Calculations on HfRhIr (space group P63/mmc) with r²SCAN yield a free-carrier plasma energy without interband screening of 4.42 eV, a minimum unscreened plasma energy over polarizations of 3.74 eV, a lowest plasmon energy ħω_pl of 10.73 eV, a solar absorptance αs (opaque) of 46 %, a daylight transmittance of a 10 nm film of 21 % and a spectral width of the hyperbolic regime of 0.00 eV.
Calculations on SmPtAs (space group P6_3/mmc) with r²SCAN yield a free-carrier plasma energy without interband screening of 2.63 eV, a lowest plasmon energy ħω_pl of 14.37 eV, a solar absorptance αs (opaque) of 53 %, a daylight transmittance of a 10 nm film of 30 %, a spectral width of the hyperbolic regime of 0.00 eV and an average interband ε₂ between 800 and 2500 nm of 23.
Calculations on Mg2AgAl2 (space group C2/m) with r²SCAN yield a free-carrier plasma energy without interband screening of 7.02 eV, a minimum unscreened plasma energy over polarizations of 5.05 eV, a lowest plasmon energy ħω_pl of 12.41 eV, a −ε1/ε2 at 633 nm of 0.71, a solar absorptance αs (opaque) of 22 % and a daylight transmittance of a 10 nm film of 12 %.
With r²SCAN, we obtain for fluorite-type PtAl2 (space group Fm-3m) a free-carrier plasma energy without interband screening of 8.17 eV, a lowest plasmon energy ħω_pl of 17.48 eV, a −ε1/ε2 at 633 nm of 3.4, a solar absorptance αs (opaque) of 19 %, a daylight transmittance of a 10 nm film of 53 % and an average interband ε₂ between 800 and 2500 nm of 20.
With r²SCAN, we obtain for YNiGa2 (space group Cmmm) a free-carrier plasma energy without interband screening of 5.03 eV, a minimum unscreened plasma energy over polarizations of 2.42 eV, a lowest plasmon energy ħω_pl of 14.24 eV, a −ε1/ε2 at 633 nm of 0.36, a solar absorptance αs (opaque) of 42 % and a daylight transmittance of a 10 nm film of 38 %.
With r²SCAN, we obtain for Ir2CuZn3 (space group Cmmm) a free-carrier plasma energy without interband screening of 4.90 eV, a minimum unscreened plasma energy over polarizations of 4.41 eV, a lowest plasmon energy ħω_pl of 15.22 eV, a −ε1/ε2 at 633 nm of 0.09, a solar absorptance αs (opaque) of 42 % and a daylight transmittance of a 10 nm film of 23 %.
With r²SCAN, we obtain for NiCu6Zn12 (space group R-3) a free-carrier plasma energy without interband screening of 5.76 eV, a minimum unscreened plasma energy over polarizations of 5.70 eV, a lowest plasmon energy ħω_pl of 12.77 eV, a −ε1/ε2 at 633 nm of 0.49, a solar absorptance αs (opaque) of 29 % and a daylight transmittance of a 10 nm film of 16 %.
With r²SCAN, we obtain for ZrBe (space group Cmcm) a free-carrier plasma energy without interband screening of 3.75 eV, a minimum unscreened plasma energy over polarizations of 2.82 eV, a lowest plasmon energy ħω_pl of 6.88 eV, a −ε1/ε2 at 633 nm of 0.14, a solar absorptance αs (opaque) of 43 % and a daylight transmittance of a 10 nm film of 33 %.
With r²SCAN, we obtain for Zr6IrPd5 (space group Immm) a free-carrier plasma energy without interband screening of 4.08 eV, a minimum unscreened plasma energy over polarizations of 3.29 eV, a lowest plasmon energy ħω_pl of 11.69 eV, a −ε1/ε2 at 633 nm of 0.76, a solar absorptance αs (opaque) of 36 % and a daylight transmittance of a 10 nm film of 40 %.
With r²SCAN, we obtain for Nb3NiAl2N (space group Fd-3m) a free-carrier plasma energy without interband screening of 1.65 eV, a lowest plasmon energy ħω_pl of 19.57 eV, a solar absorptance αs (opaque) of 43 %, a daylight transmittance of a 10 nm film of 24 % and an average interband ε₂ between 800 and 2500 nm of 42.
With r²SCAN, we obtain for Sr6AgZn5 (space group Cmmm) a free-carrier plasma energy without interband screening of 4.18 eV, a minimum unscreened plasma energy over polarizations of 3.96 eV, a lowest plasmon energy ħω_pl of 7.11 eV, a −ε1/ε2 at 633 nm of 0.54, a solar absorptance αs (opaque) of 32 % and a daylight transmittance of a 10 nm film of 44 %.
Calculations on Pd2ZnAl8 (space group C2/m) with r²SCAN yield a free-carrier plasma energy without interband screening of 5.20 eV, a minimum unscreened plasma energy over polarizations of 4.69 eV, a lowest plasmon energy ħω_pl of 16.65 eV, a −ε1/ε2 at 633 nm of 0.22, a solar absorptance αs (opaque) of 31 % and a daylight transmittance of a 10 nm film of 10 %.
Calculations on YRu3Si2 (space group P6/mmm) with r²SCAN yield a free-carrier plasma energy without interband screening of 5.43 eV, a minimum unscreened plasma energy over polarizations of 3.00 eV, a lowest plasmon energy ħω_pl of 19.31 eV, a −ε1/ε2 at 633 nm of 0.58, a solar absorptance αs (opaque) of 36 % and a daylight transmittance of a 10 nm film of 37 %.
With r²SCAN, we obtain for NaEuPd4 (space group F-43m) a free-carrier plasma energy without interband screening of 3.21 eV, a lowest plasmon energy ħω_pl of 9.09 eV, a −ε1/ε2 at 633 nm of 0.21, a solar absorptance αs (opaque) of 41 %, a daylight transmittance of a 10 nm film of 27 % and an average interband ε₂ between 800 and 2500 nm of 35.
With r²SCAN, we obtain for RhPtSb4 (space group P2_1/c) a free-carrier plasma energy without interband screening of 3.41 eV, a minimum unscreened plasma energy over polarizations of 3.19 eV, a lowest plasmon energy ħω_pl of 17.40 eV, a solar absorptance αs (opaque) of 46 %, a daylight transmittance of a 10 nm film of 14 % and a spectral width of the hyperbolic regime of 0.00 eV.
With r²SCAN, we obtain for La2CuAl (space group Imm2) a free-carrier plasma energy without interband screening of 4.03 eV, a minimum unscreened plasma energy over polarizations of 3.54 eV, a lowest plasmon energy ħω_pl of 11.54 eV, a −ε1/ε2 at 633 nm of 0.35, a solar absorptance αs (opaque) of 36 % and a daylight transmittance of a 10 nm film of 24 %.